Computed values

crystal & symmetry & system & method & remark & surface energy [J/m²] \\
\hline
CNTaTi(11$\bar{2}$0) & R3m & 4.6 Å film & PBEsol & - & 3.40 \\
Al$_{2}$Pd(311) & Fm$\bar{3}$m & 5.3 Å film & PET-MAD-S 1.6 (machine-learned potential) & - & 1.67 \\
Hf$_{2}$N$_{3}$Ti(001) & Immm & 14.2 Å film & PET-MAD-S 1.6 (machine-learned potential) & - & 3.00 \\
Al4P2AsSb & Cm & (010) surface, 4.1 Å film & PBE & - & 0.53 \\
IrPd$_{3}$(010) & P2$_{1}$/m & 5.8 Å film & MACE-MPA-0 (machine-learned potential) & - & 1.86 \\
RbTiPBr2 & P-6m2 & (11-20) surface, 8.4 Å film & PBEsol & - & -0.09 \\
C$_{2}$NTaZr$_{2}$(001) & I4/mmm & 13.7 Å film & PET-MAD-S 1.6 (machine-learned potential) & - & 1.87 \\
TiW(100) & Cmmm & 11.0 Å film & rev-vdW-DF2 & doubtful: it includes the strain energy of another functional's geometry & 2.92 \\
C$_{6}$MoTa$_{5}$(100) & C2/m & 14.1 Å film & PBEsol & - & 3.51 \\
orthorhombic GeN$_{2}$Zn(010) & Pna2$_{1}$ & 6.4 Å film & MACE-MPA-0 (machine-learned potential) & - & 1.56 \\
HgSr(110) & Pm$\bar{3}$m & 11.4 Å film & PBEsol & doubtful: it includes the strain energy of another functional's geometry & 0.58 \\
AgCu2Sn & Pmn21 & (100) surface, 8.9 Å film & PET-OMAD-S (machine-learned potential) & - & 0.91 \\
Ga$_{2}$InP$_{3}$(010) & Imm2 & 11.8 Å film & PBEsol & - & 0.83 \\
Cr$_{2}$O$_{6}$V(001) & P4$_{2}$/mnm & 8.6 Å film & SevenNet-l3i5 (machine-learned potential) & - & 1.41 \\
MoN$_{6}$Ti$_{5}$(100) & C2/m & 13.4 Å film & PBEsol & - & 2.82 \\
GeSiW(110) & I4mm & 4.6 Å film & PBE & - & 1.87 \\
FeB-type PtY(010) & Pnma & 9.0 Å film & PW91 & - & 1.46 \\
Mg3Zn2O5 & C2/m & (100) surface, 4.3 Å film & SevenNet-l3i5 (machine-learned potential) & - & 2.19 \\
In$_{4}$K(100) & I4/mmm & 7.4 Å film & LDA & doubtful: it includes the strain energy of another functional's geometry & 0.57 \\
As$_{4}$MoNb(100) & C2/m & 16.8 Å film & r2SCAN+rVV10 & doubtful: it includes the strain energy of another functional's geometry & 0.44 \\
AlB2-type HfB2 & P6/mmm & (11-20) surface, 6.3 Å film & r²SCAN & - & 3.72 \\
N$_{2}$TiZr(11$\bar{2}$0) & R$\bar{3}$m & 6.2 Å film & PBE & doubtful: it includes the strain energy of another functional's geometry & 2.61 \\
CuLa$_{2}$Si(110) & P4/mmm & 10.3 Å film & MACE-MPA-0 (machine-learned potential) & - & 0.64 \\
ordered Rb0.5Li0.5F(001) surface & C2/c & 7.7 Å film & PBE & doubtful: it includes the strain energy of another functional's geometry & 0.35 \\